When a Ga vacancy near the interface of Al2O3 on GaN(0001) (interface 2: N-polar GaN(000-1) against Al2O3, site 1.6 Å into GaN with 4 N neighbours) is calculated with hybrid DFT (HSE06) (remark: one site in one model; a metastable level; this method missed its lab check), the vertical transition level relative to the valence band maximum of GaN, q = 0 → -1 is 1.99 eV, the Franck-Condon relaxation energy in charge state -1 after the vertical transition from 0 is 0.63 eV, the vertical transition level relative to the valence band maximum of GaN, q = -1 → 0 is 0.80 eV, the Franck-Condon relaxation energy in charge state 0 after the vertical transition from -1 is 0.56 eV and the mass-weighted atomic displacement on charge capture or emission, ΔQ (0/-1) is 1.9 amu^½ Å.

When the H interstitial at the (101) twin boundary of C54-type TiSi2 (solute coverage of one atom per 0.80 nm², a < b < c setting) is calculated with DFT (r2SCAN) (remark: not checked against measurements; the host has moments that may be an artifact), the Rice-Wang change in work of separation per solute atom, solute at its most stable site on either fracture surface (negative if embrittling) is -1.07 eV, the W_sep(segregated) − W_sep(clean), solute at the lowest-energy site on either fracture surface is -0.21 J/m2 and the free surface segregation energy E_seg (bulk TiSi2 interstitial reference, solute in its lowest-energy site on either fracture surface, exothermic negative) is -0.97 eV.

When thiophene adsorbed on amorphous Si3N4 with 4.3 NH2 and 4.3 NH per 100 Å² of surface (supercell area of 1.16 nm²) is calculated with ωB97M-V//r²SCAN+rVV10 (remark: not checked against measurements; one patch of a glass that a learned potential made; the slab has a lower form), the molecular adsorption energy, E(surface + molecule) − E(surface) − E(molecule) is -0.61 eV.

We ran r²SCAN on HSE06 geometries on the V_Si-B_Si complex in silicon (Si) (charge -1, spin 1, about C3v symmetry, nucleus: B with 3 Si at 2.04 Å, part of the defect, 4.16 Å from the atom with the most spin) and found that its ¹¹B quadrupolar coupling constant CQ is 4.05 MHz and its atomic spin population (Voronoi partitioning) is -0.003 electrons.